monoclinic CsH2Br3 [C2/c] | r2SCAN+rVV10 | elastic constant (C44) 2.2 GPa | elastic constant (C55) 4.4 GPa | elastic constant (C66) 10.5 GPa | elastic constant (C15) -2.8 GPa | elastic constant (C25) -0.5 GPa | elastic constant (C35) -3.8 GPa